DFT results

Calculations on an O atom (of a hydroxyl; neighbours Zn at 2.04 Å (which has 6 O), Zn at 2.06 Å (4 O), In at 2.24 Å (6 O); H at 0.975 Å; 0.98 Å from the defect) at interstitial H (charge +1; as a hydroxyl; nearest metals Zn at 2.4 Å, Zn at 2.5 Å, Ga at 2.6 Å, In at 2.8 Å and Zn at 2.8 Å) in non-crystalline InGaZnO4 formed by cooling at 270 kelvin per picosecond with DFT-r2SCAN (remark: such values missed their lab check; a learned potential made the glass; includes a lasting rearrangement of the glass) yield a C_Q(¹⁷O) of -5.65 MHz and an asymmetry parameter of the nuclear quadrupole interaction of 0.39.